Simulation summary

[r2SCAN] amorphous InGaZnO4 of low density (5.24 g/cm³), Ga atom (neighbours O at 1.82, 1.84 and 1.87 Å; nearest metal Zn at 2.89 Å; 1.75 Å from the defect) with the most spin in its sphere at an O vacancy holding one H (charge 0; as H on metal; the missing O was bonded to 1 Ga and 2 Zn; nearest metals Ga at 1.7 Å, Zn at 1.8 Å, Zn at 1.8 Å, In at 3.1 Å and Zn at 3.5 Å) (remark: a learned potential made the glass; it may ionize in a larger cell; this form is never the stable one in HSE06): s contribution to the local spin moment in the PAW sphere = 0.059 electrons, p-orbital spin population in the atom's PAW sphere = 0.078 electrons, on-site d spin population (PAW sphere) = 0.010 electrons
[LAK on r2SCAN geometries] amorphous In-Ga-Zn-O (In:Ga:Zn = 2:1:1), In atom (neighbours O at 2.09, 2.10, 2.16, 2.19 and 2.23 Å; nearest metal In at 3.12 Å; 4.32 Å from the defect) at an O vacancy (charge +1; the missing O was bonded to 3 In; nearest metals In at 1.8 Å, In at 2.1 Å, In at 2.3 Å, In at 3.1 Å and Ga at 3.3 Å) (remark: a learned potential made the glass; it may ionize in a larger cell; this form is never the stable one in HSE06): s contribution to the local spin moment in the PAW sphere = 0.006 electrons, p-orbital spin population in the atom's PAW sphere = 0.002 electrons, on-site d spin population (PAW sphere) = 0.000 electrons
[LAK on r2SCAN geometries] amorphous In-Ga-Zn-O (In:Ga:Zn = 3:2:1), In atom (neighbours O at 2.09, 2.18, 2.19, 2.25, 2.30 and 2.37 Å; nearest metal Ga at 3.03 Å; 3.36 Å from the defect) at an O vacancy (charge +1; the missing O was bonded to 1 In, 1 Ga and 1 Zn; nearest metals In at 2.2 Å, Ga at 2.5 Å, Zn at 2.6 Å, Zn at 2.7 Å and In at 3.4 Å) (remark: a learned potential made the glass; it may ionize in a larger cell; this form is never the stable one in HSE06): s contribution to the local spin moment in the PAW sphere = 0.008 electrons, p-orbital spin population in the atom's PAW sphere = 0.000 electrons, on-site d spin population (PAW sphere) = 0.000 electrons
[HSE06 on r2SCAN geometries] amorphous In-Zn oxide (In:Zn = 2:1), O atom (neighbours Zn at 1.86 Å (which has 4 O), Zn at 1.95 Å (4 O), In at 2.19 Å (6 O); 2.4 Å from the defect) at interstitial H (charge 0; as H on metal; nearest metals Zn at 1.7 Å, In at 2.1 Å, Zn at 3.0 Å, Zn at 3.3 Å and In at 3.4 Å) (remark: a learned potential made the glass; the structure isn't a minimum in HSE06; this form is never the stable one in HSE06): s contribution to the local spin moment in the PAW sphere = 0.006 electrons, p-orbital spin population in the atom's PAW sphere = 0.153 electrons
[HSE06 on r2SCAN geometries] amorphous Ga-Zn oxide (Ga:Zn = 5:1), Ga atom (neighbours O at 1.82, 1.84, 1.85 and 1.88 Å; nearest metal Ga at 3.05 Å; 4.55 Å from the defect) at an O vacancy (charge +1; the missing O was bonded to 2 Ga and 1 Zn; nearest metals Ga at 1.5 Å, Zn at 2.3 Å, Ga at 2.4 Å, Ga at 3.0 Å and Zn at 3.5 Å) (remark: a learned potential made the glass; this form is never the stable one in HSE06): s contribution to the local spin moment in the PAW sphere = 0.003 electrons, p-orbital spin population in the atom's PAW sphere = 0.004 electrons, on-site d spin population (PAW sphere) = 0.001 electrons
[r2SCAN] amorphous In-Zn oxide (In:Zn = 1:5), In atom (neighbours O at 2.13, 2.13, 2.15, 2.17 and 2.18 Å; nearest metal Zn at 2.97 Å; 5.35 Å from the defect) at an O vacancy (charge +1; the missing O was bonded to 4 Zn; nearest metals Zn at 1.9 Å, Zn at 1.9 Å, Zn at 2.0 Å, Zn at 2.1 Å and Zn at 3.5 Å) (remark: a learned potential made the glass; it may ionize in a larger cell; this form is never the stable one in HSE06): s contribution to the local spin moment in the PAW sphere = 0.002 electrons, p-orbital spin population in the atom's PAW sphere = 0.000 electrons, on-site d spin population (PAW sphere) = 0.000 electrons
[LAK on r2SCAN geometries] a-In-Ga-O (cation ratio In:Ga = 1:5), Ga atom (neighbours O at 1.88, 1.89, 1.97 and 2.02 Å; H at 1.68 Å; nearest metal Ga at 2.96 Å; 1.68 Å from the defect) at an O vacancy holding two H (charge +1; as two H on metals; the missing O was bonded to 1 In and 3 Ga; nearest metals Ga at 2.1 Å, Ga at 2.3 Å, In at 2.3 Å, Ga at 2.9 Å and In at 3.6 Å) (remark: a learned potential made the glass; the structure isn't a minimum in HSE06; this form is never the stable one in HSE06): s contribution to the local spin moment in the PAW sphere = 0.001 electrons, p-orbital spin population in the atom's PAW sphere = 0.002 electrons, on-site d spin population (PAW sphere) = 0.000 electrons
[r2SCAN] amorphous Ga-Zn oxide (Ga:Zn = 1:5), Zn atom (neighbours O at 1.91, 1.94, 1.96 and 2.04 Å; nearest metal Zn at 3.13 Å; 2.82 Å from the defect) at an O vacancy holding two H (charge +1; as two H on metals; the missing O was bonded to 2 Ga and 1 Zn; nearest metals Ga at 1.7 Å, Zn at 1.8 Å, Ga at 2.9 Å, Zn at 3.5 Å and Zn at 3.5 Å) (remark: a learned potential made the glass; this form is never the stable one in HSE06): s contribution to the local spin moment in the PAW sphere = -0.001 electrons, p-orbital spin population in the atom's PAW sphere = -0.001 electrons, on-site d spin population (PAW sphere) = 0.001 electrons